Q: What does RPBE give for the symmetrical Σ5 (310) tilt boundary about [001] in fcc aluminum (remark: not checked against measurements)?
A: The work of separation is 1.41 J/m².

Q: What does r²SCAN give for the Σ3 (77-2)/(1 1 10)[1-10] asymmetric tilt grain boundary in bcc Mo (remark: not checked against measurements)?
A: The work of separation is 5.11 J/m².

Task: estimate the RPBE result for the (116)[1-10] symmetric tilt boundary (Σ19) in a bcc niobium bicrystal (remark: not checked against measurements).
Answer: work of separation 3.39 J/m²

Task: estimate the r²SCAN result for the C11b-phase MoSi$_2$ bicrystal boundary of symmetric tilt type, with grain boundary plane (105) and rotation axis [010] (remark: not checked against measurements).
Answer: work of separation 3.36 J/m²

Task: estimate the r²SCAN result for the Si-terminated fluorite CoSi2(111) / 11.4 F atoms per nm² / Si-terminated fluorite CoSi2(111) junction (listed from the bottom up, close-packed rows parallel, the two leads aligned) (remark: this method missed its lab check; an idealized interface; a small or negative work is unsure; a lower structure may exist).
Answer: work of separation (at the weakest cut) 0.06 J/m²

Q: What does PBEsol give for the interface between Al- and Al$_2$-terminated θ-CuAl$_2$(110) slabs with 27.8 interfacial O atoms per nm² (stacking from bottom to top, close-packed rows parallel) (remark: the same calculation in r2SCAN missed its lab check; an idealized interface; the parted faces rebuild; a lower structure may exist)?
A: The work of separation (at the weakest cut) is 1.93 J/m².

Q: What does r²SCAN give for the Σ = 19 (331)[1-10] symmetrical tilt GB in fcc Cu (remark: not checked against measurements)?
A: The work of separation is 2.73 J/m².

Task: estimate the RPBE result for the Σ9 (114)[1-10] symmetric tilt grain boundary in L12 Al3Sc (remark: not checked against measurements).
Answer: work of separation 1.90 J/m²

Q: What does r²SCAN give for MnP-structured NiSi(010) on both sides of 3.5 C atoms per square nanometre (stacking from bottom to top, close-packed rows parallel) (remark: this method missed its lab check; an idealized interface; the parted faces rebuild)?
A: The work of separation (at the weakest cut) is 3.44 J/m².

Task: estimate the RPBE result for the (31-43) TB in WC-type TaN (remark: not checked against measurements; a lower structure may exist).
Answer: work of separation 2.76 J/m²

Task: estimate the RPBE result for the Σ17 (334)[1-10] symmetric tilt grain boundary in fcc Au (remark: not checked against measurements; a lower structure may exist; the work of separation may be too high; may depend on the cell's size).
Answer: work of separation 0.90 J/m²

Q: What does RPBE give for asymmetric Σ3 (55-1)/(117) tilt boundary about [1-10] in face-centred cubic silver (remark: not checked against measurements; a lower structure may exist)?
A: The work of separation is 1.06 J/m².

Task: estimate the PBEsol result for the (31-42) TB in WC-type MoP (remark: not checked against measurements).
Answer: work of separation 3.18 J/m²

Task: estimate the r²SCAN result for the (221) twin boundary in monoclinic HfO2 (remark: not checked against measurements).
Answer: work of separation 1.79 J/m²

Task: estimate the PBEsol result for the (201)[010] symmetric tilt grain boundary in β-Sn (remark: not checked against measurements; a lower structure may exist; the work of separation may be too high; the cut leaves faces that lie above the crystal's plain ones; may depend on the cell's size; the boundary is a wide layer).
Answer: work of separation 1.00 J/m²

Task: estimate the PBEsol result for hcp-Re symmetric tilt GB, GB plane (30-32), tilt axis [1-210] (remark: not checked against measurements).
Answer: work of separation 5.91 J/m²

Task: estimate the RPBE result for the Σ59 (553)[1-10] symmetric tilt grain boundary in CsCl-type RhAl (remark: not checked against measurements).
Answer: work of separation 2.56 J/m²

Task: estimate the RPBE result for the Σ43 (335)[1-10] symmetric tilt grain boundary in CsCl-type RuAl (remark: not checked against measurements; may depend on the cell's size).
Answer: work of separation 3.64 J/m²

Q: What does r²SCAN give for hcp-Ru symmetric tilt GB, GB plane (22-41), tilt axis [1-100] (remark: not checked against measurements)?
A: The work of separation is 5.29 J/m².

Task: estimate the r²SCAN result for the (110) twin boundary in m-ZrO$_2$ (remark: not checked against measurements; a lower structure may exist; the work of separation may be too high; may not be converged).
Answer: work of separation 2.84 J/m²

Task: estimate the r²SCAN result for hcp-Zr symmetric tilt GB, GB plane (20-21), tilt axis [1-210] (remark: not checked against measurements; r2SCAN puts another bulk phase lower).
Answer: work of separation 3.13 J/m²

Q: What does RPBE give for the Σ5 (310)[001] symmetric tilt grain boundary in rock-salt TiN (remark: not checked against measurements)?
A: The work of separation is 1.23 J/m².

Q: What does r²SCAN give for the diamond-cubic Si Σ17 (223)/[1-10] symmetric tilt GB (remark: not checked against measurements; a lower structure may exist; the cut leaves faces that lie above the crystal's plain ones; may depend on the cell's size)?
A: The work of separation is 2.72 J/m².

Task: estimate the r²SCAN result for the Σ21 (4-21)[11-2] symmetric tilt grain boundary in CsCl-type NiAl (remark: not checked against measurements; the cut leaves faces that lie above the crystal's plain ones).
Answer: work of separation 3.53 J/m²

Q: What does r²SCAN give for the C11b-phase WSi$_2$ bicrystal boundary of symmetric tilt type, with grain boundary plane (334) and rotation axis [1-10] (remark: not checked against measurements)?
A: The work of separation is 3.17 J/m².

Q: What does r²SCAN give for the Σ5 (001) twist grain boundary in bcc W (remark: not checked against measurements)?
A: The work of separation is 5.60 J/m².

Q: What does PBEsol give for the (021) twin boundary in C54 TiSi$_2$ (taking a as the shortest and c as the longest cell axis) (remark: not checked against measurements)?
A: The work of separation is 3.08 J/m².

Task: estimate the PBEsol result for the C54 TiSi2(001) / 7.7 F atoms per nm² / bcc Mo(110) junction (stack given bottom-up, 4 surface cells matched to 11, strains of up to 2%, close-packed rows twisted 13° from one crystal to the next, shortest axis a, longest axis c) (remark: the same calculation in r2SCAN missed its lab check; an idealized interface; the parted faces rebuild; a lower structure may exist).
Answer: work of separation (at the weakest cut) 1.70 J/m²

Task: estimate the RPBE result for the Σ3 (112)[1-10] symmetric tilt grain boundary in fluorite NiSi2 (remark: not checked against measurements).
Answer: work of separation 1.70 J/m²

Q: What does r²SCAN give for the Σ37 (743)[-111] symmetric tilt grain boundary in CsCl-type IrAl (remark: not checked against measurements; may depend on the cell's size)?
A: The work of separation is 3.57 J/m².

Task: estimate the r²SCAN result for a symmetrical Σ83 tilt boundary in f.c.c. iridium with boundary plane (119) and misorientation axis [1-10] (remark: not checked against measurements).
Answer: work of separation 4.68 J/m²

Q: What does PBEsol give for the fcc Cu(111)/hcp Ru(0001) interface with 14.9 O atoms/nm² (bottom-up sequence, lattice matching 13:12 (surface cells), largest strain 1.4%, in-plane rotation of close-packed rows 16° per successive crystal) (remark: the same calculation in r2SCAN missed its lab check; an idealized interface)?
A: The work of separation (at the weakest cut) is 0.80 J/m².